First-principles data

MS1 run on BaCe4Y4 [I4/mmm, #139] (remark: doubtful: it includes the strain energy of another functional's geometry) finished: energy of formation = 0.25 eV per atom
SCAN+rVV10 run on 2H-MoSSe finished: energy of formation = -0.58 eV per atom
BEEF-vdW run on Ni2RhAl5 [Imm2] finished: energy of formation = -0.52 eV per atom
LDA run on CuIrO4 [Cmmm, #65] (remark: doubtful: it includes the strain energy of another functional's geometry) finished: energy of formation = -1.08 eV per atom
r2SCAN run on CoNiTi2 [I4/mmm, #139] finished: energy of formation = -0.15 eV per atom
PBEsol run on SnGe3C6 [Imm2] finished: energy of formation = 0.71 eV per atom
LDA run on B2FeHfIr [I-4m2, #119] finished: energy of formation = -0.68 eV per atom
PET-OMat-S (machine-learned potential) run on In4IrSc5 [P4/mmm, #123] finished: energy of formation = -0.57 eV per atom
rev-vdW-DF2 run on MoS2Se2V [C2/m, #12] finished: energy of formation = -0.75 eV per atom
HSE06 run on FeNi3 [I4/mmm, #139] (remark: doubtful: it includes the strain energy of another functional's geometry) finished: energy of formation = -0.17 eV per atom
r2SCAN+D3(BJ) run on TaMo3Se6Te2 [P3m1] finished: energy of formation = -0.64 eV per atom
SevenNet-0 (machine-learned potential) run on BiAlBr6 [R-3] finished: energy of formation = -0.97 eV per atom
r2SCAN run on Ni3Ru5 [Cmmm, #65] finished: energy of formation = 0.19 eV per atom
PBEsol+D3(BJ) run on AlAsBa2Sn [P21/m, #11] (remark: doubtful: it includes the strain energy of another functional's geometry) finished: energy of formation = -0.78 eV per atom
AM05 run on C2Mo3N2Ti5 [C2, #5] (remark: doubtful: it includes the strain energy of another functional's geometry) finished: energy of formation = -0.85 eV per atom
LDA run on CdS5Sr4 [I4/m, #87] (remark: doubtful: it includes the strain energy of another functional's geometry) finished: energy of formation = -2.06 eV per atom